First-principles data

compound & symmetry & theory & result \\
\hline
Rh2S2Sc7 & Imm2 & r2SCAN & ε″ (interband, 0.5 eV) 58; ε″ (interband, 0.75 eV) 45; ε″ (interband, 1 eV) 35; ε″ (interband, 1.25 eV) 28; ε″ (interband, 1.5 eV) 20; ε″ (interband, 2 eV) 12 \\
MgNi2Ga3 & Cmcm & r2SCAN & spectral extent of optical hyperbolicity 0.00 eV; mean interband ε″ (800–2500 nm) 33 \\
FrNiNbO2F4 & C2 & r²SCAN+U & first-neighbor distance r(Nb–O) 1.78 Å; first-neighbor distance r(Ni–F) 1.99 Å; first-neighbor distance r(Ni–O) 1.99 Å; first-neighbor distance r(Nb–F) 2.00 Å; first-neighbor distance r(Fr–F) 3.14 Å \\
AuSn5As4 & I4/mmm & r2SCAN & mean Bader atomic volume of gold 26.3 Å3; mean Bader atomic volume of tin 21.6 Å3; mean Bader atomic volume of arsenic 25.5 Å3 \\
AuCu2PS4 & I-42m & r²SCAN + SOC & magnitude of the valence-band spin splitting 48 meV; magnitude of the conduction-band spin splitting 2 meV; SOC-induced spin-splitting parameter α (conduction band) 0.21 eV Å \\
BaIn2P2 & P21/c & r²SCAN+rVV10 & ΔE_hull 35 meV atom⁻¹; energy of cohesion 3.66 eV per atom; density ρ 5.19 g cm⁻³ \\
BaO5Se2 & C2/c & r²SCAN+rVV10 & ⟨q_Bader⟩(Ba) 1.69 e; ⟨q_Bader⟩(Se) 2.03 e; ⟨q_Bader⟩(O) -1.15 e \\
AlCCeO & R-3m & r2SCAN & E_form -1.66 eV per atom \\